The band of the Ge-H stretch of GeH bonded to Ge and two Si (one mode per cell) at the reacting site after the step Ge2H6(g) → Ge2H5* + H* (at the two atoms of one dimer (bare Ge and bare Ge)) on (2×1) reconstruction of clean Si(001) (cell area 2.4 nm²) was studied in DFT (PBEsol) (remark: the product may have lower forms), where its harmonic frequency equals 1998 cm^-1. the decomposition of CHCCC* to CCCC* and H* on the Sc/Si-terminated (010) surface of ScSi indexed with c < a < b was studied in harmonic transition-state theory on RPBE//rev-vdW-DF2, where its lg(k_fwd/s⁻¹) at 200 °C equals -1.7, its lg(k_fwd/s⁻¹) at 300 °C equals 0.8, its lg(k_fwd/s⁻¹) at 400 °C equals 2.6 and its 300 °C reverse rate constant per site at unit coverages, log10(k/s⁻¹) equals 0.0.